Calculations on a C atom (in C5H5Co; bonded to H, 2 C and Co; one of 5 alike) of the adsorbed product of the step CoCp2 → Co(C5H5)* + C5H5* on pristine Mo(110) (adsorption density 0.89 nm⁻²) with PBEsol ΔSCF on r²SCAN+rVV10 geometries (remark: not checked against measurements; the product may have lower forms) yield a XPS chemical shift of C 1s vs. C bonded to 4 H in CH₄(g) (adsorbate-free surface work function added) of -1.49 eV. Calculations on silicon substituting for germanium complexed with aluminum substituting for germanium in alpha-quartz germanium dioxide in P3₁21, trigonal (charge -1, C1 symmetry, local vibrational mode: the 11th highest of 11, in a phonon gap) with r2SCAN (remark: may lie within the host's longitudinal optical band) yield a fraction of the mode's kinetic energy localized on the defect's Al atom of 0.17, a proportion of the vibrational mode's kinetic energy carried by an O neighbour 1.75 Å away from the Al of the defect (greatest share of 3 such neighbours) of 0.13, a KE(O)/KE(mode) for O at 1.75 Å from defect Al (2nd highest ratio of 3 such atoms) of 0.12, a normalized kinetic energy distribution (KED) weight in the mode for a neighboring O atom 1.59 Å away from the defect's Si of 0.09, a fraction of the mode's kinetic energy on an O atom 1.64 Å from the defect's Si (larger fraction of 2 such atoms) of 0.04 and a fractional contribution to the mode's kinetic energy from the smaller contributor of 2 oxygen atoms 1.64 Å from the defect's silicon of 0.04. Calculations on an ordered monolayer of the phosphonic acid C6H2F5O3P (R-PO(OH)2 → RPO3H* + ½ H2, R = pentafluorophenyl) on pristine Ta(110) (2-molecule cell, 3.26 molecules/nm²) with BEEF-vdW on rev-vdW-DF2 geometries (remark: not checked against measurements) yield a reaction energy per molecule relative to the uncoated surface and gas-phase molecules (negative = favorable) of -3.11 eV and a bare-surface work function Φ_0 of 4.99 eV. With LAK + Landauer transport, we obtain for N at the Σ9 (114)[1-10] symmetric tilt grain boundary in fcc Ir (interstitial, 0.8 solute atoms per nm²) (remark: the same calculation in r2SCAN missed its lab check on pure metals' clean boundaries; a lower structure may exist; may not be converged) a ΔRA relative to the clean boundary of 0.002 fΩ m², an ASR (area-specific resistance) of 0.571 fΩ m², a mean probability of electron backscattering at the interface of 53.5 % and an area-normalised Landauer conductance, G/A of 0.9362 ×10¹⁵ S/m².